Computed values

Calculations on titanium monoxide (F4̄3m, #216) with hybrid DFT (HSE06) (remark: doubtful: it includes the strain energy of another functional's geometry) yield a ΔE (vs. P6̄2m phase) of 523.9 meV/atom.
Calculations on C₂H₁₂B₂N₂ (P2₁/c, #14) with evGW0@r2SCAN yield a calculated lowest direct band-gap energy E_dir of 9.622 eV.
With DFT (PBEsol), we obtain for GdSc2ZnN (P4/mmm) a magnetic moment of 1.49 μB per atom.
Calculations on V₆Zn₂N (P4/mmm, #123) with DFT (r2SCAN) yield a V/N of 12.4 Å³ per atom.